Calculated properties

1. Ir3Te4 (R-3m), (11-20) in-plane biaxial strain of -0.8%: r2SCAN meta-GGA unit-cell edge length c 36.19 Å, density 10.90 g/cm3, average nearest-neighbor distance ⟨dNN⟩ 2.629 Å, shortest Te–neighbor distance in the first coordination shell 2.663 Å, maximum first-shell bond length around tellurium 2.690 Å, ε⊥ (normal to the (11-20) plane) 0.638 %
2. NbCu2 (I4/mmm): optB88-vdW formation enthalpy 0.06 eV/atom
3. Ag3PSe4 (Pmn21), +3% biaxial strain in the (001) plane: DFT (PBEsol) E_strained − E_unstrained 10.80 meV/atom, mean in-plane normal stress in the tension-positive convention 2.431 GPa
4. CdAl4SbAs3Se (Pm), +2.25% biaxial strain parallel to (100), zero out-of-plane strain: mBEEF mh* (harmonic average over directions) 0.317 m_0